Simulation summary

We ran GGA-PBEsol on Pd3Cu3Ag4 (Cmmm, no. 65) (remark: doubtful: the cell and its end members may not have kept one structure) and found that its energy of mixing from Ag2Cu3 and Ag2Pd3 in the I4/mmm structure is -47.72 meV/atom.